Simulation summary

Within r²SCAN with HSE06 band edges, phosphorus substituting for magnesium in ordered Mg$_{0.5}$Zn$_{0.5}$O [Pmc2$_{1}$] (ordered alloy, under the most favorable growth conditions for the defect, Δμ_P = -1.41 eV and Δμ_Mg = -2.66 eV relative to the elemental phases) (remark: the host itself is unstable; the chemical potentials are unsure; an unsure finite-size correction; not checked against measurements) is found to have an E$_{f}$(q = +3, E$_{F}$ = E$_{VBM}$) of -6.12 eV, an E$_{f}$(q = +2, E$_{F}$ = E$_{VBM}$) of -2.90 eV and a formation energy (E$_{F}$ = E$_{g}$/2) of -0.32 eV. V_O with 2 added H near the a-La$_{2}$O$_{3}$/a-SiO$_{2}$ interface (depth in a-La$_{2}$O$_{3}$ = 0.5 Å, relative to interface 1) was studied in HISS (remark: one site in one model; a metastable level in HSE06; includes a wider rearrangement of the stack; the same calculation in HSE06 missed its lab check), where its Fermi level above the amorphous La$_{2}$O$_{3}$ VBM at which charge states +2 and +1 have equal formation energy equals 4.78 eV. A defect pair of an oxygen monovacancy and gallium substituting for zirconium in baddeleyite (ZrO$_{2}$) (minimum-energy configuration at every charge state) was studied in HSE06 hybrid DFT (remark: not checked against measurements), where its ΔE$_{f}$ (q = +1, E$_{F}$ = E$_{VBM}$) at a hydrostatic volume change ΔV/V$_{0}$ = -1.5% equals -73 meV, its ΔE$_{f}$ (q = +1, E$_{F}$ = E$_{VBM}$) at a hydrostatic volume change ΔV/V$_{0}$ = +1.5% equals 55 meV, its change in defect formation energy at -2% biaxial strain in the (001) plane for charge state +1, with the Fermi level at the VBM equals -372 meV, its change in defect formation energy at +2% biaxial strain in the (001) plane for charge state +1, with the Fermi level at the VBM equals 142 meV, its change in defect formation energy at -1% strain under uniaxial stress along [100], charge state +1, Fermi level at the VBM equals -43 meV and its change in defect formation energy at +1% strain under uniaxial stress along [100], charge state +1, Fermi level at the VBM equals 42 meV. the aqueous cleavage of the Si-N bond of Si(SiH3)2(NH2)-NHSiH3 (a cluster model of silicon-rich nitride) by water (helped by H3PO4) (microsolvated by 3 extra waters, 1 mol/L etchant, associative route) was studied in PBE0-D3(BJ)/SMD//B3LYP-D4 (remark: this method missed its lab check; the change with temperature is unreliable; probably overstates the barrier, as another protonated group would leave first; ωB97M-V's Si-N barriers are far below those from measured etch rates), where its log10 k (Eyring, per bond, k in s⁻¹, 80 °C, 1 M etchant) equals 6.4 and its log10 k (Eyring, per bond, k in s⁻¹, 160 °C, 1 M etchant) equals 7.5. ZrN [Fm-3m] ((110)[1-10] shear loading, all other σ$_{ij}$ = 0) was studied in r2SCAN meta-GGA (remark: past the first instability in r2SCAN), where its τ$_{true}$ at shear strain γ = 14% equals 25.0 GPa, its τ$_{true}$ at shear strain γ = 17.5% equals 26.3 GPa, its τ$_{true}$ at shear strain γ = 18.8% equals 26.3 GPa, its τ$_{true}$ at shear strain γ = 21% equals 26.2 GPa and its τ$_{true}$ at shear strain γ = 24.5% equals 25.0 GPa. the aqueous conversion of [Ce(CO3)(H2O)7]⁺ (capped square antiprismatic, doublet, ligand bound by 2 O) to [Ce(HCO3)(OH)(H2O)5]⁺ (capped trigonal prismatic, doublet, ligand bound by 1 O, protonated at O) (balanced by liquid water; ligand, in any protonation state: carbonate) was studied in PBE0-D3(BJ)/SMD//B3LYP-D4 with no outer waters (remark: not checked against measurements), where its ΔG°(25 °C) equals 13.2 kJ/mol. Within harmonic transition-state theory on r²SCAN+rVV10//rev-vdW-DF2, the reaction Rh(acac)(cod)* → Rh(cod)* + acac* on Rh(111) precovered with 7.6 O per nm² (1.57 nm² cell, acac: acetylacetonate, cod: 1,5-cyclooctadiene) (remark: the same calculation in rev-vdW-DF2 missed its lab check on clean surfaces' barriers; the layer rearranges into a higher form than its reference, and a lower one may exist; the layer has a lower arrangement that the search missed; the search may have missed a lower arrangement of the layer; the slab's lower magnetic state isn't used; may be too fast, as any rise to the separated fragments isn't counted) is found to have a log₁₀ of the forward rate constant k$_{f}$ (s⁻¹) at 200 °C of 2.3, a log₁₀ of the forward rate constant k$_{f}$ (s⁻¹) at 300 °C of 4.3 and a log₁₀ of the forward rate constant k$_{f}$ (s⁻¹) at 400 °C of 5.6. An O atom (bonded to 1 In and 2 Ga; 2.71 Å from the defect) at interstitial H (charge +1; as a hydroxyl; nearest metals Ga at 2.5 Å, In at 2.6 Å, Ga at 2.7 Å, In at 2.9 Å and Ga at 2.9 Å) in amorphous indium gallium zinc oxide with an atomic ratio of In:Ga:Zn = 2:3:1 was studied in r2SCAN meta-GGA (remark: such values missed their lab check; a learned potential made the glass), where its ¹⁷O quadrupole coupling C_Q (eQV_zz/h) equals 5.26 MHz and its electric-field-gradient (EFG) asymmetry η equals 0.54.